{"compound": "adsorbed Ni(CH2CHCH) on the Ni-terminated δ-phase Ni2Si(100) slab (lattice parameters b < a < c) with a preadsorbed SiCl coverage of 8.6 nm⁻²", "system": "1.05 nm² cell", "method": "RPBE//rev-vdW-DF2", "remark": "the same calculation in rev-vdW-DF2 missed its lab check on clean surfaces; the layer rearranges into a higher form than its reference, and a lower one may exist; the layer has a lower arrangement that the search missed", "ΔEf (vs. Ni(s), CH4(g), H2(g)) [eV]": 5.76, "adsorption energy difference from the bare surface (positive if weaker) [eV]": 2.02}